{"compound": "B₃GaN₄", "space_group": "P3m1", "method": "HSE06", "computed smallest direct gap [eV]": 4.626}
{"compound": "CsS₂Sc", "space_group": "P6₃/mmc", "method": "PBEsol", "volume [Å³/atom]": 24.9}
{"compound": "Ag₈Al", "space_group": "I4/mmm", "method": "r²SCAN-L", "formation energy [eV/atom]": -0.01}
{"compound": "C15b Cu₄MgSn", "system": "under biaxial strain of -1% in the (001) plane", "method": "r²SCAN+rVV10", "density of states within about 0.2 eV of the Fermi level [states/eV per atom]": 0.141, "energy relative to the unstrained cell [meV/atom]": 2.020, "mean in-plane stress, positive in tension [GPa]": -2.338}